DFT results

r2SCAN+rVV10 run on clean β-Si3N4(0001) surface, C atom (in C5HF6O2; bonded to 3 F and C; one of 2 alike) of reacted hexafluoroacetylacetone (enol) (split into C5HF6O2 (on N and Si) and H (on N)), surface coverage 0.67 nm⁻² (remark: the surface is metastable, as it has a lower form; other products may be lower) finished: length of the shortest carbon–fluorine bond = 1.33 Å, max. C-F bond distance = 1.36 Å, carbon–carbon bond length = 1.56 Å, Δz above the uppermost heavy atom of the adsorbate-free surface = 2.1 Å